DFT results

Crystal  Space group  Theory  Result
Cs2NiVS4  C2/c  r2SCAN+rVV10  formation energy relative to the convex hull 0.0 meV atom⁻¹; atomization energy per atom 4.20 eV atom⁻¹; calculated density 3.75 g cm⁻³
Ca2Pd3Si2  No. 12  r2SCAN  B_0 74 GPa
C16H14ClNO  No. 4  r2SCAN+rVV10  energy separation between the two highest valence bands 0.00 eV
YNiAl  No. 57  r2SCAN  optical absorption per unit volume of a small spherical particle in water between 400 and 700 nm 19 μm²/μm³; optical absorption per unit volume of a small spherical particle in water between 700 and 1350 nm 6.0 μm²/μm³
CsRbSr2Bi2  No. 99  r2SCAN+rVV10  cesium 5p occupation number per atom 6.0; band center ε_5p − E_VBM of occupied Cs states -9.28 eV; rubidium 4p occupation number per atom 6.0; band center ε_4p − E_VBM of occupied Rb states -12.08 eV; bismuth 6s occupation number per atom 1.8; band center ε_6s − E_VBM of occupied Bi states -9.14 eV
C10H14MgN4O8  No. 2  r2SCAN+rVV10  calculated VBM–CBM gap 3.5 eV
Ba8RhPdPt2  No. 65  r2SCAN  calculated band-gap energy (incl. SOC) 0.00 eV
Rb2TlTaSe4  No. 121  r2SCAN+rVV10  selenium 4p occupation number per atom 4.7; band center ε_4p − E_VBM of occupied Se states -1.40 eV